crystal & symmetry & functional & 3d orbital population per Zn atom (occupied states) & VBM-referenced center of mass of the occupied Zn 3d partial DOS [eV] & 5d orbital population per Ta atom (occupied states) & VBM-referenced center of mass of the occupied Ta 5d partial DOS [eV] & 2p orbital population per O atom (occupied states) & VBM-referenced center of mass of the occupied O 2p partial DOS [eV] \\
\hline
O$_{9}$Sr$_{3}$Ta$_{2}$Zn & No. 164 & DFT (r2SCAN) & 9.9 & -3.60 & 2.4 & -3.73 & 5.1 & -2.22 \\